Computed values

* CaCdO2 in R-3m: DFT (LDA) softest optical mode frequency at q = 0 (negative if unstable) 136.6 1/cm
* Ca2BeN2 in I4/mmm: DFT-r2SCAN softest optical mode frequency at q = 0 (negative if unstable) 172.5 1/cm, orientationally averaged electronic relative permittivity εr,∞ 5.056, mean long-wavelength refractive index 2.249
* WMoPt4 in P4/mmm, no. 123: DFT-PBEsol softest optical mode frequency at q = 0 (negative if unstable) 48.29 1/cm
* In3Ga2As2Sb3 in R3m, no. 160: DFT-r2SCAN softest optical mode frequency at q = 0 (negative if unstable) 29.15 1/cm
* Al2SnS in I-42d: PET-MAD-S 1.6 (machine-learned potential) softest optical mode frequency at q = 0 (negative if unstable) 51.66 1/cm, average lattice thermal conductivity at 300 K 3.721 W/m·K, phonon thermal conductivity κph in the plane normal to c at 300 K 3.998 W/m·K, lattice thermal conductivity κL along c at 300 K 3.167 W/m·K, average lattice thermal conductivity of the isotopically pure crystal at 300 K 3.786 W/m·K
* Sr2AuCu in R3m: DFT-PBEsol softest optical mode frequency at q = 0 (negative if unstable) 75.13 1/cm, phonon-limited basal-plane resistivity at 300 K 13.81 μΩ·cm, ρc (phonon-limited, 300 K) 14.29 μΩ·cm, electron-phonon coupling constant λ 0.173, electron mean free path (EMFP) at 300 K 15.63 nm
* Sr2SnI6 in C2/m, no. 12, +1.5% (001) biaxial strain: DFT (LDA) softest optical mode frequency at q = 0 (negative if unstable) 11.25 1/cm
* SrMgCu2As2 in P-3m1, no. 164: DFT-r2SCAN softest optical mode frequency at q = 0 (negative if unstable) 60.05 1/cm
* In2GaN2As in P3m1, no. 156: DFT-PBEsol softest optical mode frequency at q = 0 (negative if unstable) 40.03 1/cm
* YTlSnI6 in P312, no. 149: DFT-PBEsol softest optical mode frequency at q = 0 (negative if unstable) 10.21 1/cm, orientationally averaged electronic relative permittivity εr,∞ 5.486, mean long-wavelength refractive index 2.342, birefringence (ne − no) -0.139
* Ni2In in Fd-3m, no. 227: HISS softest optical mode frequency at q = 0 (negative if unstable) 72.04 1/cm
* CdSnSSe in P-6m2, no. 187: DFT-r2SCAN softest optical mode frequency at q = 0 (negative if unstable) 27.53 1/cm